Simulation summary

Calculations on MgZrGa6 in P4/mmm with r²SCAN+rVV10 yield a density of states within about 0.4 eV of the Fermi level of 0.331 states/eV per atom. With r2SCAN, we obtain for P replacing Se (PSe) (site 2 of 4) in TaMo4S6Se4 in No. 8 (1-in-8 replacement) a density of states within about 0.4 eV of the Fermi level of 0.290 states/eV per atom. Calculations on Ti4TaRu3Al2 in No. 99 with PBEsol yield a density of states within about 0.4 eV of the Fermi level of 0.881 states/eV per atom. With PBEsol, we obtain for neutral Co on the Zn site (CoZn) in CoZnO2 in No. 7 (supercell size: 32 atoms) a density of states within about 0.4 eV of the Fermi level of 0.509 states/eV per atom, a spin polarisation near the Fermi level of -9.91 %, a net spin moment of the cell of 2.974 μB and a largest spin moment on one atom of 2.152 μB. With HSE06, we obtain for Nb3Ir in No. 223 (remark: doubtful: the average over energy may be far from the value at the Fermi level itself, and can even change the other way) a density of states within about 0.4 eV of the Fermi level of 0.474 states/eV per atom. With r2SCAN, we obtain for the neutral O interstitial (O_i) in Hf3ZrCN3 in No. 221 (supercell size: 32 atoms) a density of states within about 0.4 eV of the Fermi level of 0.223 states/eV per atom. Calculations on Sn replacing In (SnIn) in ZrNi4In in No. 216 (doped with 25% tin) with LDA yield a density of states within about 0.4 eV of the Fermi level of 0.870 states/eV per atom. Calculations on Sb replacing Ta (SbTa) in TaSi4C5 in No. 156 (1-in-4 replacement) with r2SCAN yield a density of states within about 0.4 eV of the Fermi level of 0.181 states/eV per atom. Calculations on C replacing P (CP) (next to 3 Al and 1 Ga) in Ga5Al3N6P2 in No. 8 (1-in-4 replacement) with HISS yield a density of states within about 0.4 eV of the Fermi level of 0.051 states/eV per atom. With PBEsol, we obtain for Nb3Ni in No. 223 a density of states within about 0.4 eV of the Fermi level of 1.129 states/eV per atom, a shear modulus (Hill average) of 84.69 GPa, a Young's modulus (Hill average) of 222.3 GPa, an elastic constant C11 of 373.5 GPa, an elastic constant C12 of 109.5 GPa and an elastic constant C44 of 62.46 GPa. With r2SCAN, we obtain for Cu replacing Co (Cu_Co) in A15 V3Co (1-in-8 replacement) a density of states within about 0.4 eV of the Fermi level of 1.028 states/eV per atom. Calculations on Nb4W3C3N4 in No. 156 with WC yield a density of states within about 0.4 eV of the Fermi level of 0.197 states/eV per atom.